First-principles data

With r²SCAN, we obtain for the lithium interstitial in hexagonal N₆V₅ in P6₃/mcm a Li binding energy (one added atom) of 1.97 eV, a single-Li insertion potential of 1.97 V, an excess volume of the cell with one added Li atom over the pristine cell of 3.4 Å3 and a change in total magnetic moment of the cell on adding one Li atom of 1.03 μB.